Computed values

- amorphous Al$_{2}$O$_{3}$ with 7.2×10¹⁴ OH/cm², reaction O-H* + HfCpCl3 → O-Hf(C5H5)Cl2* + HCl (HfCpCl3 = trichloro(cyclopentadienyl)hafnium), 1.11 nm² cell, gas at 10 Pa: transition-state theory on r2SCAN+rVV10 (remark: this method missed its lab check on sticking probabilities; a higher saddle may lie on the way; a lower path may exist; includes a surface proton's move; one patch of a glass that a learned potential made; other bonds change too; the slab has a lower form; with estimated vibrations) Arrhenius activation energy of the surface reaction starting from the adsorbed state at 250 °C 0.81 eV, log10 of the prefactor of the reaction from the adsorbed state in s⁻¹ at 250 °C 13.5, base-10 logarithm of the unimolecular rate constant from the adsorbed state in s⁻¹ at 250 °C 5.6
- bare TiN(100), reaction MoO2Cl2 → MoO2Cl* + Cl* at a full inhibitor layer of butanal (bound by butanal → C4H7O* + ½ H2; 5.6 per nm²), 1.78 nm² cell, gas at 10 Pa: transition-state theory on optB88-vdW//r2SCAN+rVV10 (remark: not checked against measurements; from a constrained structure, not a true saddle; its electronic state is in doubt; the top may be a constrained point on the way into the layer; with estimated vibrations) Arrhenius activation energy of the surface reaction starting from the adsorbed state at 400 °C 1.01 eV, base-10 logarithm of the unimolecular rate constant from the adsorbed state in s⁻¹ at 400 °C 4.6, log10 of the forward rate per site in s⁻¹ at 400 °C, ignoring the reverse reaction -3.1